r2SCAN+rVV10 predicts that the reaction SiH3CH3(g) → SiH3* + CH3* (dissociative adsorption) at two bonded surface atoms (bare Si and bare Si) on Si(110) with H termination away from the reaction site (periodic surface cell, 1.25 nm²) has a new Si-Si bond length in the product of 2.36 angstrom and a product-state bond length of the newly formed C–Si bond of 1.89 angstrom.
r2SCAN+rVV10 predicts that the reaction SiCl2(g) + H* → SiHCl2* (insertion in a surface bond) at a surface Si atom on H-covered (0001) face of 4H-SiC (periodic surface cell, 0.98 nm²) has a new Si-Si bond length in the product of 2.46 angstrom and a product-state bond length of the newly formed Si–H bond of 1.47 angstrom.
r2SCAN+rVV10 gives the reaction SiH2Cl2(g) → SiHCl2* + H* (dissociative adsorption) at the two atoms of one dimer (bare Si and bare Si) on clean Si0.5Ge0.5(001)-2×1 (2.46 nm² cell) (remark: one random arrangement of the alloy) a new Si-Si bond length in the product of 2.32 angstrom and a product-state bond length of the newly formed H–Si bond of 1.49 angstrom.
r2SCAN+rVV10 predicts that the reaction Si3H8(g) + H* → SiH3* + Si2H6(g) (exchange with a surface group; the molecule's Si atom gives one of its own H atoms to the leaving group, and takes the surface's) at a surface Si atom on Si0.75Ge0.25(001) 2×1, H-covered, strained to Si, −1.0% (periodic surface cell, 2.36 nm²) (remark: one random arrangement of the alloy) has a new Si-Si bond length in the product of 2.33 angstrom and a product-state bond length of the newly formed Si–H bond of 1.49 angstrom.
r2SCAN+rVV10 predicts that the reaction SiHCl3(g) → SiHCl2* + Cl* (dissociative adsorption) at the two atoms of one dimer (bare Si and bare Si) on H-passivated Si(001)-2×1, except at the reaction site, with a single subsurface Sb atom just below that site (periodic surface cell, 2.36 nm²) has a new Si-Si bond length in the product of 2.32 angstrom and a product-state bond length of the newly formed Cl–Si bond of 2.08 angstrom.
r2SCAN+rVV10 predicts that the reaction SiH3CH3(g) → SiH2CH3* + H* (dissociative adsorption) at the two atoms of one dimer (bare Si and bare Si) on clean Si(001)-(2×1) with one top-layer Sn neighbour that is not bonded to the reaction site, at the nearest like site (periodic surface cell, 2.36 nm²) has a new Si-Si bond length in the product of 2.34 angstrom and a product-state bond length of the newly formed H–Si bond of 1.49 angstrom.
r2SCAN+rVV10 predicts that the reaction SiH4(g) → SiH3* + H* (dissociative adsorption) at the two atoms of one dimer (bare Si and bare Si) on (2×1) structure of the clean Si0.25Ge0.75(001) surface (periodic surface cell, 2.51 nm²) (remark: one random arrangement of the alloy) has a new Si-Si bond length in the product of 2.33 angstrom and a product-state bond length of the newly formed H–Si bond of 1.49 angstrom.